First-principles data

crystal  symmetry  system  theory  remark  result
HfZrO4  Pc  S on O's site, polar orthorhombic phase, Hf and Zr in alternate (001) planes, charge +3, spin 1/2, on the O site with 2 Hf and 1 Zr at a mean 2.11 Å, about C1 symmetry  HSE06  this charge is never the stable one  combined contribution of all hafnium atoms to the net spin magnetisation 0.09 electrons; combined contribution of all oxygen atoms to the net spin magnetisation 0.46 electrons; combined contribution of all sulfur atoms to the net spin magnetisation 0.44 electrons; combined contribution of all zirconium atoms to the net spin magnetisation 0.01 electrons
monoclinic hafnium oxide  -  lutetium-tungsten pair (Lu_Hf–W_Hf), charge state 0, total spin 1/2, approximate point group C1  r2SCAN on HSE06 geometries  -  combined contribution of all hafnium atoms to the net spin magnetisation 0.04 electrons; combined contribution of all lutetium atoms to the net spin magnetisation 0.00 electrons; combined contribution of all oxygen atoms to the net spin magnetisation 0.22 electrons; combined contribution of all tungsten atoms to the net spin magnetisation 0.74 electrons
HfSiO4  I41/amd  N on O's site next to Si on Hf's site, charge -2, spin 1/2, about C1 symmetry  HSE06  -  combined contribution of all hafnium atoms to the net spin magnetisation 0.01 electrons; combined contribution of all nitrogen atoms to the net spin magnetisation 0.06 electrons; combined contribution of all oxygen atoms to the net spin magnetisation 0.28 electrons; combined contribution of all silicon atoms to the net spin magnetisation 0.64 electrons
A-lanthanum oxide  -  hafnium-oxygen pair (Hf_La–O_i), Q = 0, S = 1/2, point group ~Cs  PBEsol on HSE06 geometries  this charge is never the stable one  combined contribution of all hafnium atoms to the net spin magnetisation 0.00 electrons; combined contribution of all lanthanum atoms to the net spin magnetisation 0.01 electrons; combined contribution of all oxygen atoms to the net spin magnetisation 0.99 electrons